1. a-Ga-Zn-O (cation ratio Ga:Zn = 5:1), O atom (neighbours Ga at 1.86 Å (which has 5 O), Ga at 1.89 Å (5 O), Zn at 1.98 Å (5 O); 3.01 Å from the defect) at interstitial H (charge -1; as H on metal; nearest metals Ga at 1.6 Å, Ga at 2.4 Å, Ga at 2.9 Å, Ga at 3.0 Å and Zn at 3.1 Å): HSE06 on r2SCAN geometries (remark: such values missed their lab check; a learned potential made the glass; usually not the lowest form at this charge) C_Q (e²qQ/h) of ¹⁷O -3.07 MHz, EFG tensor asymmetry 0.70
2. Mo(111) with an adlayer of Si atoms, 1.2 nm² cell: rev-vdW-DF2 (remark: lies above a mixture of thinner and denser layers in rev-vdW-DF2) integral formation energy per adsorbate at 2.5 nm⁻², SiH4(g)/H2(g) references -1.91 eV
3. O-site vacancy in 1:5 Ga:Zn amorphous oxide (cation atomic ratio), 150-atom sample no. 2, Fermi level at the conduction band minimum, against ½O2: HSE06 (relaxed in HSE06) (remark: a learned potential made the glass; not checked against measurements; corrected for the glass's own relaxation) min. E_f over sites (charge state 0) 2.44 eV
4. Rh single atom on pristine 1T-phase PtSe2 monolayer, free-standing: RPBE on r2SCAN+rVV10 geometries (remark: not checked against measurements; may not be converged) activation energy for penetration of the sheet from its lowest-energy site 1.62 eV
5. amorphous InGaZnO4, In atom (bonded to 6 O; 3.47 Å from the defect) at an O vacancy holding one H (charge +1; as H on metal; the missing O was bonded to 2 Ga and 1 Zn; nearest metals Ga at 1.8 Å, Zn at 2.0 Å, Ga at 2.8 Å, In at 2.9 Å and In at 3.4 Å): LAK on r2SCAN geometries (remark: such values missed their lab check, which had only other elements; a learned potential made the glass; includes a lasting rearrangement of the glass; the sign means little, as η is near 1) ¹¹⁵In quadrupolar coupling constant C_Q -140 MHz
6. dissociative ionization of gas-phase BF3(OH2) by electron impact to give BF2(OH2)⁺ + F + 2e⁻: ωB97M-V//ωB97X-D3(BJ) (remark: not checked against measurements) thermochemical threshold at 0 K 13.05 eV
7. reaction RuCp2* → Ru(Cp)* + (Cp)* on Ru(0001) precovered with 5.0 O per nm², 1.59 nm² cell: RPBE//rev-vdW-DF2 (remark: DFT didn't follow the whole path; the reactant is unbound in this method, so this means little) energy barrier for the surface reaction from the adsorbed initial state 1.80 eV
8. tetragonal Hf0.5Zr0.5O2:La,Ta (P42/nmc, 3.12% La and 3.12% Ta relative to all cations), stress-free, one quasi-random Hf15Zr15LaTaO64 cell: PBEsol (remark: the same calculation in r2SCAN+rVV10 missed its lab check) ΔE vs. Pca2_1 43.7 meV per formula unit
9. the gas-phase dissociative ionization e⁻ + Ti(NH2)2(NMe2)2 → Ti(NH2)(NMe2)2 + NH2⁺ + 2 e⁻: r2SCAN-D4//ωB97X-D3(BJ) (remark: not checked against measurements) thermochemical threshold at 0 K 14.84 eV
10. Rh-rich (1 1 1) antiphase boundary with displacement vector 1/2[1 -1 1] in CsCl-type RhAl: r2SCAN (remark: not checked against measurements) antiphase boundary energy at the chemical potential of elemental Al 3.183 J/m^2
11. a free-standing (110) film of 8 cation layers cut from polar orthorhombic (Pca21) ZrO2, polar axis c, with 5 H2O taken up on each face per 37 Å² cell: r2SCAN+rVV10 (remark: this method missed its lab check) E_surf (mean of both faces, relative to the crystal and free H2O at 0 K) -0.94 J/m^2, adsorption energy per H2O relative to the bare film (negative if favorable) -1.313 eV
12. amorphous Al2O3 slab terminated by 7.2 F per nm², reaction [C6H7N]* + MoO2Cl2 → [C6H7N]·MoO2Cl2 at a full inhibitor layer of aniline (bound by aniline → aniline*; 0.9 per nm²), 1.11 nm² cell, gas at 10 Pa: transition-state theory on r2SCAN+rVV10 (remark: not checked against measurements; one patch of a glass that a learned potential made; the slab has a lower form; with estimated vibrations) log10 of the desorption rate constant of the gaseous product in s⁻¹ at 400 °C 11.4, log10 of the reaction probability per surface collision at 400 °C -9.5
13. Ti2N in P42/mnm, Pt migration by the vacancy mechanism, on Ti's site, paired with a vacancy of Ti: r2SCAN (remark: not checked against measurements; activation energies built on it missed their lab check) activation energy for migration within the (001) plane 2.24 eV, upper bound on the migration barrier for three-dimensional diffusion 2.26 eV, maximum saddle-point energy of the dopant-moving jumps, with the lowest dopant–vacancy pair as zero 0.93 eV
14. gas-phase reaction Si(OCH3)3(CH2CH2CH3) + Si(CH3)(OSiH3)3 → Si(CH3)(OCH3)2(CH2CH2CH3) + Si(OCH3)(OSiH3)3, second reactant: a molecular model of a methyl; surface modeled: a low-k organosilicate: PBE0-D3(BJ)//ωB97X-D3(BJ) (remark: not checked against measurements) ΔH_rxn at 298 K 5.7 kJ/mol
15. amorphous HfO2 surface with an OH density of 6.7 nm⁻², reaction O-H* + HfCpCl3 → O-Hf(C5H5)Cl2* + HCl (HfCpCl3 = trichloro(cyclopentadienyl)hafnium), 1.19 nm² cell, gas at 10 Pa: transition-state theory on rev-vdW-DF2//r2SCAN+rVV10 (remark: this method missed its lab check on sticking probabilities; from a constrained structure, not a true saddle; one patch of a glass that a learned potential made; with estimated vibrations) log10(k/s⁻¹) from the adsorbed state at 250 °C 3.6
16. amorphous Ga2O3, Ga atom (bonded to 4 O; 3.09 Å from the defect) at an O vacancy holding one H (charge +1; as H on metal; the missing O was bonded to 3 Ga; nearest metals Ga at 1.8 Å, Ga at 1.8 Å, Ga at 2.6 Å, Ga at 3.1 Å and Ga at 3.4 Å): r2SCAN (remark: not checked against measurements; a learned potential made the glass; without the cell's charged background, about 0.2 eV higher per unit of positive charge; with the core hole its sign may differ) Ga 1s binding energy shift in the initial-state approximation, relative to the Ga mean in the pristine film 0.29 eV, Ga 1s binding energy shift without final-state effects, relative to the same atom in the absence of the defect 0.17 eV